{"formula": "hexagonal trinickel nitride", "case": "substitutional Al on the Ni site, 1 in 18", "xc": "DFT-HSE06", "DOS within ~0.4 eV of EF [states/eV per atom]": 0.301}
{"formula": "Al₃V₅", "sg": "C2/m", "case": "substitutional Nb on the vanadium site (next to 4 Al and 8 V), 1 in 20", "xc": "DFT-r2SCAN", "DOS within ~0.4 eV of EF [states/eV per atom]": 0.795}
{"formula": "B₃Ru₂", "sg": "P6₃/mmc", "case": "substitutional Pd on the Ru site, 3.57% Pd", "xc": "N12", "DOS within ~0.4 eV of EF [states/eV per atom]": 0.241}
{"formula": "Cs₂F₆Hg", "sg": "Fm-3m", "xc": "MS-B86bl", "DOS within ~0.4 eV of EF [states/eV per atom]": 0.609}
{"formula": "IMo₂SSe₆Ta₂", "sg": "Cm", "case": "far pair", "xc": "HSE03", "remark": "doubtful: the average over energy may be far from the value at the Fermi level itself, and can even change the other way", "DOS within ~0.4 eV of EF [states/eV per atom]": 0.303}
{"formula": "Ti2PtAl3", "sg": "Cmmm", "xc": "AM05", "DOS within ~0.4 eV of EF [states/eV per atom]": 0.652}
{"formula": "S₂SnTe₂Zr", "sg": "P3m1", "case": "substitutional In on the Sn site (next to 6 S), 1 in 8", "xc": "MS-PBEl", "DOS within ~0.4 eV of EF [states/eV per atom]": 0.303}
{"formula": "D022 tantalum trialuminide", "sg": "I4/mmm", "xc": "DFT-PBEsol", "DOS within ~0.4 eV of EF [states/eV per atom]": 0.184}
{"formula": "AuCa₂Ga", "sg": "Fm-3m", "case": "neutral Ga monovacancy, 32-atom cell", "xc": "N12", "DOS within ~0.4 eV of EF [states/eV per atom]": 0.609}
{"formula": "BrLa₅Sn₃", "sg": "P6₃/mcm", "case": "neutral Sn monovacancy, 36-atom cell", "xc": "r2SCAN+SOC", "DOS within ~0.4 eV of EF [states/eV per atom]": 0.830}
{"formula": "IrPt₂Zr", "sg": "P4/mmm", "case": "neutral Zr monovacancy, 32-atom cell", "xc": "DFT-r2SCAN", "DOS within ~0.4 eV of EF [states/eV per atom]": 0.624}
{"formula": "CsCl-type RuSi", "sg": "Pm-3m", "xc": "r2SCAN+D3(BJ)-ATM", "DOS within ~0.4 eV of EF [states/eV per atom]": 0.136}